Computed values

PET-OMat-S (machine-learned potential) gives orthorhombic In3Ga3NPSb4 [Pmm2, No. 25] (remark: doubtful: the cell and its end members may not have kept one structure) an energy of mixing from In6NPSb4 and Ga6NPSb4 in the Pmm2 structure of 28.51 meV/atom.